First-principles data

Within PBEsol, cubic AuBiSn (P-43m) (at the lattice parameters of AgSnBi) (remark: doubtful) is found to have a density of states within about 0.4 eV of the Fermi level of 0.497 states/eV per atom. Within HSE06, tetragonal CuIn<sub>3</sub>Nd (I4mm) is found to have a magnetic moment of 0.62 μB/atom. Within PET-OMat-S (machine-learned potential), tetragonal Al<sub>4</sub>Gd<sub>2</sub>PdSi<sub>2</sub> (I4/mmm) is found to have a shear modulus (Hill average) of 51.79 GPa, a Young's modulus (Hill average) of 130.6 GPa, an elastic constant C11 of 153.7 GPa, an elastic constant C12 of 56.38 GPa, an elastic constant C13 of 55.63 GPa and an elastic constant C33 of 178.3 GPa. Within r2SCAN, monoclinic Ag<sub>4</sub>Au<sub>3</sub>In<sub>2</sub> (C2/m) (remark: without LO-TO splitting) is found to have a highest zone-center phonon of 137 cm-1. TaWMo2S8 (Cm) (-1.2% biaxial strain in the (100) plane) was studied in LDA, where its density of states within about 0.4 eV of the Fermi level equals 0.278 states/eV per atom. tetragonal CuNi<sub>4</sub>SbSn<sub>2</sub> (I4/mmm) was studied in SOGGA11, where its volume equals 17.8 Å³/atom. tetragonal BiGd<sub>2</sub>O<sub>2</sub> (I4/mmm) (-1% equibiaxial strain in (001)) was studied in PBEsol, where its magnetic moment equals 2.79 μB/atom. Within HSE06, cubic AgCs<sub>2</sub>F<sub>6</sub>Sb (Fm-3m) (at the lattice parameters of Cs<sub>2</sub>KSbF<sub>6</sub>) is found to have an onset of strong absorption (10 per μm) of 4.163 eV, a reflectance at 589 nm of 5.751 %, a refractive index at 589 nm of 1.631, an extinction coefficient at 589 nm of 0.000, a refractive index at 193 nm of 1.006 and an extinction coefficient at 193 nm of 0.390.